First-principles data

formula & symmetry & system & method & result & expt. \\
\hline
VMo2Se2Te4 & P3m1, no. 156 & - & r²SCAN+rVV10 & E_f -0.5 eV per atom & - \\
hexagonal WO3 & P6/mmm, no. 191 & +3.38% [1-100]/[0001] shear strain & SOGGA & electron effective mass 0.24 mₑ & unstrained WO3 (P21/c): electron mass = 0.9 m_e (298 K, approximate value) \\
CuAsSe4 & C2/m, no. 12 & +1.8% [100]/[010] shear strain & DFT (r2SCAN) & density of states N(E) averaged over approximately E_F ± 0.2 eV 0.481 states/eV per atom & - \\
Cu2MgGeS2Se2 & C2, no. 5 & - & TASK & reciprocal of the direction-averaged inverse hole effective mass 0.594 mₑ & - \\